Computed values

DFT-r2SCAN predicts that a neutral Lu vacancy (site 2 of 2) in Lu₂TaNbO₈ [P2] (periodic cell with 24 atoms) has a total spin magnetic moment of the cell of 3 μ_B and a largest atomic spin magnetic moment of 0.451 μ_B.
DFT-PBE gives a Ga-for-Sn substitution (3-fold site) in Sn₄As₃ [R-3m] (1 in every 16 substituted) (remark: doubtful: the average over energy may be far from the value at the Fermi level itself, and can even change the other way) a mean density of states in a window of roughly ±0.4 eV centred on E_F of 0.370 states/eV per atom.
DFT-PBE predicts that O substituting for N (site 3 of 8) in GeSi5N8 [Pm] (1 in 16) has a calculated widest gap in the density of states around E_F of 1.996 eV and a calculated energy gap between occupied and unoccupied states of 0.293 eV.
DFT-PBE predicts that TiGeSi(110) [F222] (t_film = 4.3 Å) has an average distance from each atom to its closest neighbor of 2.518 Å, a slab thickness between the outermost nuclei of 3.301 Å and a min. internuclear distance of 2.502 Å.
DFT-r2SCAN gives LiBiBa₆N₂ [P-6m2] (remark: doubtful) a mean density of states in a window of roughly ±0.4 eV centred on E_F of 0.575 states/eV per atom.
DFT-r2SCAN predicts that MnAu₂ [I4/mmm] has a mean density of states in a window of roughly ±0.4 eV centred on E_F of 0.325 states/eV per atom, a spin polarization near the Fermi level of -8.93 % and a largest atomic spin magnetic moment of 4.168 μ_B. In the lab, it shows an ordered moment of 3 μB (CaC2 type, for Mn).
DFT-PBE predicts that BeTiB(11-20) [P-6m2] (t_film = 9.8 Å) has a mean density of states in a window of roughly ±0.2 eV centred on E_F of 0.588 states/eV per atom.
DFT-PBE gives alpha-Bi₂Pd(010) [C2/m] (t_film = 6.5 Å) an E_vac − E_F of 4.1 eV.
SevenNet-l3i5 (machine-learned potential) gives Mg₂AgAu [P4/mmm] (remark: doubtful: the cell and its end members may not have kept one structure) a mixing energy relative to MgAu and MgAg in the Pm-3m structure of 3.114 meV per atom.
DFT-PBE gives a Pb-for-Zr substitution (site 2 of 2) in HfZr₂TiN₄ [P2/m] (1 in every 8 substituted) a mean density of states in a window of roughly ±0.4 eV centred on E_F of 0.348 states/eV per atom.
HSE03 gives a 2D sheet of ordered In₀.₅Ga₀.₅Se [P-3m1] (3L) (remark: doubtful) an EA of 4.4 eV.
LAK predicts that a P-for-N substitution in TaMoN [P4/nmm] (1 in every 8 substituted) (remark: doubtful: it includes the strain energy of another functional's geometry) has a ΔE_sub of 3.4 eV.
DFT-PBE gives a neutral Cl vacancy (next to 3 Ag and 1 Li) in LiAgCl₂ [P3m1] (periodic cell with 36 atoms) an average nearest-neighbor outward relaxation at the defect site of -0.351 Å and a largest displacement magnitude among host-lattice atoms of 0.699 Å.
rev-vdW-DF2 gives a 2D sheet of BN [P-6m2] (4L) (remark: doubtful) an EA of 1.7 eV. Experiment gives BN (cubic, F-43m) an electron affinity of -0.3 eV.
SevenNet-l3i5 (machine-learned potential) predicts that ordered Zr₀.₅Ti₀.₅Si [Pmc2₁] (remark: without LO-TO splitting) has a highest-frequency Γ mode without LO–TO splitting of 417 cm⁻¹.
DFT-r2SCAN gives Ga2AlInAs2BiSb [Pm] a calculated band gap of 0.0 eV.